Simulation summary

r²SCAN+rVV10 gives polar orthorhombic (Pca21) HfO2 with Cr on 6.25% of the cation sites and compensating vacancies on 1.56% of the O sites (stress-free, one quasi-random Hf30Cr2O63 cell, single domain, axis 1 the long one and 3 along the polarization as counted from fluorite) (remark: not checked against measurements) a d33 of -2.7 pm/V, a d31 of -2.2 pm/V, a d32 of -1.4 pm/V, a d15 of -3.0 pm/V, a d24 of 5.6 pm/V and a d33,f (clamped film, along c) of -3.81 pm/V.
DFT (LDA) predicts that Mg-Si co-doped wurtzite AlN with 8.33% Mg and 8.33% Si on the cation sites (stress-free, Al40Mg4Si4N48 SQS supercell, one configuration, monodomain) (remark: the same calculation in r2SCAN+rVV10 missed its lab check) has a d33 of 6.4 pm/V, a d31 of -2.6 pm/V, a d15 of -3.3 pm/V and a d33,f (clamped film, along c) of 4.68 pm/V.
r²SCAN+rVV10 predicts that wurtzite-structure AlN with 16.7% of its cation sites occupied by Y (stress-free, Al40Y8N48 SQS supercell, one configuration, monodomain) (remark: this method missed its lab check) has a d33 of 9.5 pm/V, a d31 of -4.1 pm/V, a d15 of -4.2 pm/V and a d33,f (clamped film, along c) of 6.15 pm/V.
DFT (LDA) gives wurtzite-structure BeO with 25% of its cation sites occupied by Mg (stress-free, Be36Mg12O48 SQS supercell, one configuration, monodomain) (remark: not checked against measurements) a d33 of 6.9 pm/V, a d31 of -3.1 pm/V, a d15 of -2.6 pm/V and a d33,f (clamped film, along c) of 4.51 pm/V.
r²SCAN+rVV10 predicts that Mg-Hf co-doped wurtzite GaN with 25% Mg and 25% Hf on the cation sites (stress-free, Ga24Mg12Hf12N48 SQS supercell, one configuration, monodomain) (remark: this method missed its lab check) has a d33 of 26.6 pm/V, a d31 of -9.2 pm/V, a d15 of -3.3 pm/V and a d33,f (clamped film, along c) of 14.38 pm/V.
DFT (r2SCAN) gives polar orthorhombic ZrO2 (space group Pca2_1) with 3.12% of the cations replaced by Ge and 3.12% by Ti (fully relaxed (zero stress), one Zr30GeTiO64 SQS realization, single ferroelectric domain, Voigt axes 1 ∥ long lattice vector and 3 ∥ P counted from fluorite) (remark: not checked against measurements) a d33 of -2.0 pm/V, a d31 of -8.4 pm/V, a d32 of -3.1 pm/V, a d15 of -8.1 pm/V, a d24 of 12.0 pm/V and a d33,f (clamped film, along c) of -4.79 pm/V.
DFT-PBEsol predicts that wurtzite ZnO with S on 2.08% of the anion sites (stress-free, Zn48O47S cell, single domain) (remark: the same calculation in r2SCAN+rVV10 missed its lab check) has a d33 of 11.6 pm/V, a d31 of -5.8 pm/V, a d15 of -13.6 pm/V and a d33,f (clamped film, along c) of 5.72 pm/V.
DFT (r2SCAN) gives Sr-Sn co-doped wurtzite AlN with 8.33% Sr and 8.33% Sn on the cation sites (stress-free, Al40Sr4Sn4N48 SQS supercell, one configuration, monodomain) (remark: the same calculation in r2SCAN+rVV10 missed its lab check) a d33 of 5.7 pm/V, a d31 of -2.5 pm/V, a d15 of -4.1 pm/V and a d33,f (clamped film, along c) of 4.03 pm/V.
hybrid DFT (HSE06) predicts that wurtzite-structure Ga0.75Sc0.25N with 16.7% of its cation sites occupied by La (stress-free, Ga28Sc12La8N48 SQS supercell, one configuration, monodomain) (remark: the same calculation in r2SCAN+rVV10 missed its lab check) has a d33 of 14.3 pm/V, a d31 of -6.3 pm/V, a d15 of -6.6 pm/V and a d33,f (clamped film, along c) of 7.76 pm/V.
r²SCAN+rVV10 gives wurtzite-structure Ga0.75Sc0.25N with 2.08% of its cation sites occupied by B (stress-free, Ga35Sc12BN48 SQS supercell, one configuration, monodomain) (remark: this method missed its lab check) a d33 of 9.0 pm/V, a d31 of -3.6 pm/V, a d15 of -3.0 pm/V and a d33,f (clamped film, along c) of 5.70 pm/V.
DFT (r2SCAN) gives Mg-Hf co-doped wurtzite GaN with 12.5% Mg and 12.5% Hf on the cation sites (stress-free, Ga36Mg6Hf6N48 SQS supercell, one configuration, monodomain) (remark: the same calculation in r2SCAN+rVV10 missed its lab check) a d33 of 7.5 pm/V, a d31 of -3.0 pm/V, a d15 of -2.9 pm/V and a d33,f (clamped film, along c) of 5.17 pm/V.
DFT (r2SCAN) predicts that polar orthorhombic ZrO2 (space group Pca2_1) with compensating V_O on 1.56% of O sites and Al on 6.25% of cation sites, the dopants filling adjacent cation planes normal to the b axis in turn (zero external stress, Zr30Al2O63 periodic cell, one domain, index 1 for the long axis and 3 for the polar axis, pointing along P relative to fluorite) (remark: not checked against measurements) has a d33 of -2.8 pm/V, a d31 of -6.2 pm/V, a d32 of -2.4 pm/V, a d15 of -5.4 pm/V, a d24 of 12.9 pm/V and a d33,f (clamped film, along c) of -4.74 pm/V.
r²SCAN+rVV10 gives Ca-Ge co-doped wurtzite AlN with 4.17% Ca and 4.17% Ge on the cation sites (stress-free, Al44Ca2Ge2N48 SQS supercell, one configuration, monodomain) (remark: this method missed its lab check) a d33 of 5.5 pm/V, a d31 of -2.3 pm/V, a d15 of -3.0 pm/V and a d33,f (clamped film, along c) of 4.11 pm/V.
DFT-PBEsol gives polar orthorhombic Hf0.5Zr0.5O2 (space group Pca2_1) with 6.25% of the cations replaced by Ga and 6.25% by Ta (fully relaxed (zero stress), one Hf14Zr14Ga2Ta2O64 SQS realization, single ferroelectric domain, Voigt axes 1 ∥ long lattice vector and 3 ∥ P counted from fluorite) (remark: not checked against measurements) a d33 of -2.1 pm/V, a d31 of -5.0 pm/V, a d32 of -2.2 pm/V, a d15 of -4.4 pm/V, a d24 of 10.5 pm/V and a d33,f (clamped film, along c) of -4.21 pm/V.
DFT (LDA) gives the polar Pca2₁ phase of Hf0.5Zr0.5O2 with 6.25 cat.% Y and F on 3.12% of anion sites (fully relaxed (zero stress), one Hf15Zr15Y2O62F2 SQS realization, single ferroelectric domain, Voigt axes 1 ∥ long lattice vector and 3 ∥ P counted from fluorite) (remark: not checked against measurements) a d33 of -2.9 pm/V, a d31 of -0.9 pm/V, a d32 of -2.3 pm/V, a d15 of -1.7 pm/V, a d24 of 8.1 pm/V and a d33,f (clamped film, along c) of -4.07 pm/V.
r²SCAN+rVV10 predicts that HfO2 (Pca2₁) doped with Ce at 9.38% of the cation sublattice (fully relaxed (zero stress), one Hf29Ce3O64 SQS realization, single ferroelectric domain, Voigt axes 1 ∥ long lattice vector and 3 ∥ P counted from fluorite) (remark: not checked against measurements) has a d33 of -2.7 pm/V, a d31 of -2.4 pm/V, a d32 of -1.6 pm/V, a d15 of -2.1 pm/V, a d24 of 7.1 pm/V and a d33,f (clamped film, along c) of -4.00 pm/V.
DFT (r2SCAN) predicts that polar orthorhombic ZrO2 (space group Pca2_1) with compensating V_O on 1.56% of O sites and Y on 6.25% of cation sites, the dopants filling adjacent cation planes normal to the b axis in turn (zero external stress, Zr30Y2O63 periodic cell, one domain, index 1 for the long axis and 3 for the polar axis, pointing along P relative to fluorite) (remark: not checked against measurements) has a d33 of -2.1 pm/V, a d31 of -3.1 pm/V, a d32 of -3.4 pm/V, a d15 of -3.7 pm/V, a d24 of 8.8 pm/V and a d33,f (clamped film, along c) of -4.06 pm/V.
hybrid DFT (HSE06) gives silicon-doped Pca2_1 ZrO2 (6.25% of cation sites) with the dopants filling neighbouring cation planes perpendicular to the polar c axis successively (zero external stress, Zr30Si2O64 periodic cell, one domain, index 1 for the long axis and 3 for the polar axis, pointing along P relative to fluorite) (remark: not checked against measurements) a d33 of -2.2 pm/V, a d31 of -7.2 pm/V, a d32 of -2.7 pm/V, a d15 of -9.7 pm/V, a d24 of 7.7 pm/V and a d33,f (clamped film, along c) of -4.37 pm/V.
DFT (LDA) gives Li-Ga co-doped wurtzite ZnO with 25% Li and 25% Ga on the cation sites (stress-free, Zn24Li12Ga12O48 SQS supercell, one configuration, monodomain) (remark: the same calculation in r2SCAN+rVV10 missed its lab check) a d33 of 12.8 pm/V, a d31 of -6.2 pm/V, a d15 of -13.8 pm/V and a d33,f (clamped film, along c) of 7.19 pm/V.
DFT (r2SCAN) gives polar orthorhombic (Pca21) ZrO2 with Mn on 9.38% of the cation sites and compensating vacancies on 4.69% of the O sites (fully relaxed (zero stress), one Zr29Mn3O61 SQS realization, single ferroelectric domain, Voigt axes 1 ∥ long lattice vector and 3 ∥ P counted from fluorite) (remark: not checked against measurements; a more distorted form of the stress-free polar phase is lower) a d33 of -0.5 pm/V, a d31 of -0.1 pm/V, a d32 of -2.6 pm/V, a d15 of 2.1 pm/V, a d24 of 13.5 pm/V and a d33,f (clamped film, along c) of -1.47 pm/V.
r²SCAN+rVV10 gives Mg-Ti co-doped wurtzite AlN with 25% Mg and 25% Ti on the cation sites (stress-free, Al24Mg12Ti12N48 SQS supercell, one configuration, monodomain) (remark: this method missed its lab check) a d33 of 17.4 pm/V, a d31 of -6.2 pm/V, a d15 of -2.0 pm/V and a d33,f (clamped film, along c) of 9.96 pm/V.
DFT (r2SCAN) predicts that wurtzite GaN with Be on 2.08% of the cation sites and O on 2.08% of the anion sites (stress-free, one quasi-random Ga47BeN47O cell, single domain) (remark: the same calculation in r2SCAN+rVV10 missed its lab check) has a d33 of 2.5 pm/V, a d31 of -1.2 pm/V, a d15 of -2.6 pm/V and a d33,f (clamped film, along c) of 1.90 pm/V.
DFT (r2SCAN) gives HfO2 (Pca2₁) doped with Ti at 12.5% of the cation sublattice (fully relaxed (zero stress), one Hf28Ti4O64 SQS realization, single ferroelectric domain, Voigt axes 1 ∥ long lattice vector and 3 ∥ P counted from fluorite) (remark: not checked against measurements; functionals disagree widely) a d33 of -3.1 pm/V and a d33,f (clamped film, along c) of -5.69 pm/V.
r²SCAN+rVV10 predicts that polar orthorhombic HfO2 (space group Pca2_1) with 12.5% of the cations replaced by Gd and 12.5% by Ta (fully relaxed (zero stress), one Hf24Gd4Ta4O64 SQS realization, single ferroelectric domain, Voigt axes 1 ∥ long lattice vector and 3 ∥ P counted from fluorite) (remark: not checked against measurements) has a d33 of -3.0 pm/V, a d31 of -3.8 pm/V, a d32 of -1.7 pm/V, a d15 of -3.1 pm/V, a d24 of 8.1 pm/V and a d33,f (clamped film, along c) of -4.67 pm/V.
r²SCAN+rVV10 predicts that Li-Sc co-doped wurtzite ZnO with 8.33% Li and 8.33% Sc on the cation sites (stress-free, Zn40Li4Sc4O48 SQS supercell, one configuration, monodomain) (remark: this method missed its lab check) has a d33 of 20.8 pm/V, a d31 of -9.0 pm/V, a d15 of -12.6 pm/V and a d33,f (clamped film, along c) of 9.07 pm/V.
hybrid DFT (HSE06) gives polar orthorhombic (space group No. 29) Hf0.5Zr0.5O2 co-substituted with Y (6.25% of cation sites) and Ce (3.12% of cation sites) plus compensating O-site vacancies (1.56% of O sites) (fully relaxed (zero stress), one Zr15Hf14Y2CeO63 SQS realization, single ferroelectric domain, Voigt axes 1 ∥ long lattice vector and 3 ∥ P counted from fluorite) (remark: not checked against measurements) a d33 of -1.4 pm/V, a d31 of -3.0 pm/V, a d32 of -2.2 pm/V, a d15 of -2.7 pm/V, a d24 of 6.9 pm/V and a d33,f (clamped film, along c) of -2.98 pm/V.
DFT (r2SCAN) gives Ga-Y co-doped wurtzite AlN with 12.5% Ga and 12.5% Y on the cation sites (stress-free, Al36Ga6Y6N48 SQS supercell, one configuration, monodomain) (remark: the same calculation in r2SCAN+rVV10 missed its lab check) a d33 of 7.8 pm/V, a d31 of -3.3 pm/V, a d15 of -3.9 pm/V and a d33,f (clamped film, along c) of 5.24 pm/V.
DFT-PBEsol gives polar orthorhombic (Pca21) ZrO2 with Zn on 9.38% of the cation sites and compensating vacancies on 4.69% of the O sites (fully relaxed (zero stress), one Zr29Zn3O61 SQS realization, single ferroelectric domain, Voigt axes 1 ∥ long lattice vector and 3 ∥ P counted from fluorite) (remark: not checked against measurements) a d33 of -1.4 pm/V, a d31 of -0.5 pm/V, a d32 of -3.1 pm/V, a d15 of -2.2 pm/V, a d24 of 10.5 pm/V and a d33,f (clamped film, along c) of -2.76 pm/V.
hybrid DFT (HSE06) predicts that wurtzite-structure Al0.67Sc0.33N with 33.3% of its cation sites occupied by Ga (stress-free, Sc16Al16Ga16N48 SQS supercell, one configuration, monodomain) (remark: the same calculation in r2SCAN+rVV10 missed its lab check) has a d33 of 15.4 pm/V, a d31 of -5.8 pm/V, a d15 of -2.7 pm/V and a d33,f (clamped film, along c) of 8.93 pm/V.
hybrid DFT (HSE06) gives HfO2:Zr in the polar orthorhombic phase at 50% cation substitution, the dopants filling adjacent (100) cation planes in turn (zero external stress, Hf16Zr16O64 periodic cell, one domain, index 1 for the long axis and 3 for the polar axis, pointing along P relative to fluorite) (remark: not checked against measurements) a d33 of -1.7 pm/V, a d31 of -4.0 pm/V, a d32 of -2.0 pm/V, a d15 of -3.5 pm/V, a d24 of 6.2 pm/V and a d33,f (clamped film, along c) of -3.33 pm/V.
r²SCAN+rVV10 predicts that polar orthorhombic Hf0.5Zr0.5O2 (space group Pca2_1) with 6.25% of the cations replaced by Ca and 6.25% by W (fully relaxed (zero stress), one Hf14Zr14Ca2W2O64 SQS realization, single ferroelectric domain, Voigt axes 1 ∥ long lattice vector and 3 ∥ P counted from fluorite) (remark: not checked against measurements) has a d33 of -2.6 pm/V, a d31 of -4.0 pm/V, a d32 of -2.2 pm/V, a d15 of -3.1 pm/V, a d24 of 8.1 pm/V and a d33,f (clamped film, along c) of -4.49 pm/V.
DFT (LDA) gives Li-Ti co-doped wurtzite AlN with 8.33% Li and 16.7% Ti on the cation sites (stress-free, Al36Ti8Li4N48 SQS supercell, one configuration, monodomain) (remark: the same calculation in r2SCAN+rVV10 missed its lab check) a d33 of 15.2 pm/V, a d31 of -5.3 pm/V, a d15 of -2.6 pm/V and a d33,f (clamped film, along c) of 9.70 pm/V.